First-principles data

Task: estimate the HSE06, on the structure from r2SCAN+U, of the electrons alone, at long wavelengths result for V4CrFe3O16 [C2, monoclinic].
Answer: birefringence magnitude 0.037 and RI 2.190